Calculated properties

With r2SCAN, we obtain for In2 Mg3 Pt3 (space group #193) a worst-axis resistivity scaling figure of merit ρ0 × λ of 16.8 ×10⁻¹⁶ Ω m².